| crystal | system | method | remark | result |
|---|---|---|---|---|
| amorphous SiO2 capped with amorphous HfO2 | O atom (bonded to 2 Si at 1.59 to 1.64 Å with an angle of 124°; 2.7 Å from the defect's centre; 2.2 Å into the amorphous SiO2 from the interface) at an O vacancy with added 2 F (charge 0; 0.5 Å into the amorphous HfO2 from the interface) in a stack | r2SCAN ΔSCF on HSE06 geometries | atoms' shifts narrowly missed their lab check; one small model of the interface; includes a wider rearrangement of the stack; includes this model's interface dipole | O 1s core-electron binding energy shift (ΔCEBE), zeroed at the interior average of the amorphous HfO2 film without the defect 2.18 eV |
| (110)Si/SiO2 structure | O atom (bonded to 1 Si at 1.60 Å and 1 P at 1.61 Å with an angle of 146°; bonded to the added P; 2.9 Å into the amorphous SiO2 from the interface) at a Si dangling bond (backed by three O) with P in place of the Si (charge 0; 4.3 Å into the amorphous SiO2 from the interface) in a stack | r2SCAN ΔSCF on HSE06 geometries | atoms' shifts narrowly missed their lab check; one small model of the interface | O 1s core-electron binding energy shift (ΔCEBE), zeroed at the interior average of the amorphous SiO2 film without the defect -0.07 eV |
| single-layer MoS2 with an amorphous HfO2 overlayer | O atom (bonded to 3 Hf at 2.02 to 2.07 Å; 5.0 Å from the defect's centre; 4.8 Å into the amorphous HfO2 from the other interface) at an O vacancy (charge 0; 4.2 Å into the amorphous HfO2 from the interface) in a stack | r2SCAN ΔSCF on HSE06+D3(BJ) geometries | atoms' shifts narrowly missed their lab check; one small model of the interface | ΔE_B(O 1s) relative to the same atom in the defect-free system 0.01 eV |
| hydroxylated (0001) slab of hexagonal La2O3 (OH coverage: 10.0 nm⁻²) | O atom (bonded to Mo, and to La of the surface) of intact adsorbed MoO2Cl2, adsorption density 0.83 nm⁻² | r2SCAN ΔSCF on r2SCAN+rVV10 geometries | not checked against measurements; one of several forms of this termination; the surface is metastable, as it has a lower form; partly dissociated, with a bond stretched by over 18%; a bond of the surface opens; a little less sure, as it converged slowly | O 1s core-level shift (CLS) from the line of O bound to Mo in gas-phase MoO2Cl2 -4.22 eV; final-state component ΔE_final of the O 1s shift from O bonded to Mo in MoO2Cl2 gas -1.52 eV |